First-principles data

* MgAl$_{2}$HfO$_{6}$ (magnesium aluminum hafnium oxide) (R3): MACE-MPA-0 (machine-learned potential) bulk modulus K 168 GPa
* CsZnBiBr6 (P312): SOGGA bulk modulus K 14 GPa
* InAl3N2P2 (P3m1): hybrid DFT (HSE06) bulk modulus K 112 GPa
* MgPb2S2Se (I4/mmm): PET-OMAD-S (machine-learned potential) bulk modulus K 52 GPa
* ZnInGaSe4 (I-4): MACE-MPA-0 (machine-learned potential) bulk modulus K 36 GPa
* intermetallic CaY$_{4}$ (I4/m): PET-OMAD-S (machine-learned potential) bulk modulus K 32 GPa
* WMoPt2 (Pmmm): PET-OMAD-S (machine-learned potential) bulk modulus K 295 GPa
* Li2LaBiSe2S2 (P2/m): PET-MAD-S 1.6+D3(BJ) (machine-learned potential) bulk modulus K 47 GPa
* NaAlAsH (P6$_{3}$mc): PET-MAD-S 1.6 (machine-learned potential) bulk modulus K 37 GPa
* BaSrMgAs$_{2}$ (barium strontium magnesium arsenide) (Cm): MACE-MPA-0 (machine-learned potential) bulk modulus K 36 GPa
* intermetallic RuPdNi$_{2}$ (P4/mmm): DFT-PBEsol bulk modulus K 250 GPa
* Ta7NbPt4 (I4mm): PET-OMat-S (machine-learned potential) bulk modulus K 205 GPa
* intermetallic ZrV$_{5}$Au$_{2}$ (P$\bar{4}$m2): DFT-PBEsol bulk modulus K 183 GPa
* intermetallic Pd$_{6}$Ag$_{3}$AuSn$_{2}$ (Cm): DFT-PBEsol bulk modulus K 157 GPa
* Ca$_{3}$MgO (calcium magnesium oxide) (Pm$\bar{3}$m): DFT (r2SCAN) bulk modulus K 44 GPa
* intermetallic W$_{2}$IrPt (Pmmm): DFT-PBEsol bulk modulus K 342 GPa
* MgHg$_{2}$Zn$_{3}$S$_{6}$ (magnesium mercury zinc sulfide) (P3m1): PET-OMAD-S+D3(BJ) (machine-learned potential) bulk modulus K 70 GPa
* ZrTi$_{3}$S$_{8}$ (zirconium titanium sulfide) (R$\bar{3}$m): DFT (r2SCAN) bulk modulus K 51 GPa
* Cd3AsClI2 (Pm): MACE-MPA-0 (machine-learned potential) bulk modulus K 17 GPa
* BaAuSi (barium gold silicide) (P6$_{3}$/mmc): DFT-PBEsol bulk modulus K 63 GPa
* intermetallic Zn$_{3}$Al (C2/m): HISS bulk modulus K 73 GPa
* In$_{2}$AlNAs$_{2}$ (P3m1): DFT-PBEsol bulk modulus K 74 GPa
* Al$_{6}$P$_{2}$AsSb$_{3}$ (P3m1): PET-OMAD-S (machine-learned potential) bulk modulus K 62 GPa
* intermetallic TiRu$_{7}$ (Fmm2): DFT-PBEsol bulk modulus K 312 GPa
* LaInAlGe$_{2}$ (lanthanum indium aluminum germanide) (P3m1): PET-OMat-S (machine-learned potential) bulk modulus K 55 GPa
* Ti$_{2}$Ir$_{2}$BiSb (titanium iridium bismuth antimonide) (P$\bar{4}$m2): DFT (LDA) bulk modulus K 171 GPa
* RaPtBr6 (R-3m): hybrid DFT (HSE06) bulk modulus K 10 GPa
* Fe2MnCo5Al4 (I4/mmm): DFT-PBEsol bulk modulus K 187 GPa
* intermetallic ZrAuCuIn (F$\bar{4}$3m): HSE03 bulk modulus K 128 GPa
* Ba$_{2}$SrNBi (P4/mmm): optPBE-vdW bulk modulus K 39 GPa
* Fe$_{4}$ZrSi$_{3}$ (iron zirconium silicide) (P4/mmm): DFT-PBEsol bulk modulus K 237 GPa
* Sr3Ca3Pt3AgAu2 (C2): DFT-PBEsol bulk modulus K 53 GPa